| Crystal | Symmetry | System | Functional | Remark | Result |
|---|---|---|---|---|---|
| MoSTe | #160 | - | r2SCAN+rVV10 | - | hole mass (harmonic mean over directions) 0.947 m_e; shear modulus (Hill average) 33.20 GPa; Young's modulus (Hill average) 81.85 GPa; elastic constant C11 174.8 GPa; elastic constant C12 43.34 GPa; elastic constant C13 16.39 GPa |
| SnCsClIBr | #123 | 1/1 superlattice | r2SCAN meta-GGA | - | hole mass (harmonic mean over directions) 0.049 m_e |
| As2SSeI2 | #31 | - | mBJ | - | hole mass (harmonic mean over directions) 0.702 m_e |
| NaAgCl2 | P4/mmm | 1 + 1 superlattice | BLYP | doubtful | hole mass (harmonic mean over directions) 0.803 m_e |
| lead bromide | #136 | - | LDA (VWN) | - | hole mass (harmonic mean over directions) 1.159 m_e |
| Sn2ZrHfS4Se4 | #156 | 1/1 superlattice | rev-vdW-DF2 | - | hole mass (harmonic mean over directions) 0.607 m_e |
| Mo2SSe3 | #156 | - | PBE+D3(BJ) | - | hole mass (harmonic mean over directions) 0.888 m_e |
| scandium tantalate | #65 | - | r2SCAN meta-GGA | - | hole mass (harmonic mean over directions) 2.080 m_e |
| MgSnSiGeN4 | #6 | 2/2 superlattice | GGA-PBEsol | doubtful | hole mass (harmonic mean over directions) 0.972 m_e |
| K2SeBr3Cl3 | #166 | 2/2 superlattice | r2SCAN meta-GGA | doubtful | hole mass (harmonic mean over directions) 1.521 m_e |
| sinoite (disilicon dinitride oxide) | - | - | PBE+D3(BJ) | - | hole mass (harmonic mean over directions) 2.485 m_e |
| Zn4S2TeSe | P-4m2 | 3 + 3 superlattice | GGA-PBE | - | hole mass (harmonic mean over directions) 0.357 m_e |
| Al3PAs2 | #44 | - | PBE+D3(BJ) | - | hole mass (harmonic mean over directions) 0.279 m_e |
| SnZrSrBaO6 | #25 | 2/2 superlattice | GGA-PBE | - | hole mass (harmonic mean over directions) 1.168 m_e |
| lanthanum yttrium scandium oxide (LaYSc2O6) | #164 | 1/1 superlattice | DFT-LDA | - | hole mass (harmonic mean over directions) 1.602 m_e |
| Ba2F2BrCl | P4mm | 1 + 1 superlattice | revPBE | doubtful | hole mass (harmonic mean over directions) 1.665 m_e |
| aluminum gallium nitride (AlGaN2) | #156 | 3/3 superlattice | GGA-PBE | - | hole mass (harmonic mean over directions) 0.650 m_e |
| cesium palladium platinum carbide (Cs4PdPtC4) | #164 | 2/2 superlattice | GGA-PBE | doubtful | hole mass (harmonic mean over directions) 0.519 m_e |
| Sn2Ge2SSe3 | Pm | 2 + 2 superlattice | DFT-LDA | - | hole mass (harmonic mean over directions) 0.294 m_e |
| Zn6SSe5 | #8 | - | r2SCAN meta-GGA | - | hole mass (harmonic mean over directions) 0.299 m_e |
| ZrTiCl8 | P-1 | 2 + 2 superlattice | PBE+D3(BJ) | doubtful | hole mass (harmonic mean over directions) 1.751 m_e |
| Ga2AlAs2Sb | Imm2 | - | GGA-PBE | doubtful: the gap is so narrow that the bands may be inverted | hole mass (harmonic mean over directions) 0.055 m_e |
| Al2B2N2AsP | P3m1 | 1 + 1 superlattice | GGA-PBE | - | hole mass (harmonic mean over directions) 0.324 m_e; shear modulus (Hill average) 108.4 GPa; Young's modulus (Hill average) 263.4 GPa; elastic constant C11 341.4 GPa; elastic constant C12 73.80 GPa; elastic constant C13 50.63 GPa |
| yttrium scandate | #194 | - | GGA-PBE | doubtful | hole mass (harmonic mean over directions) 1.412 m_e |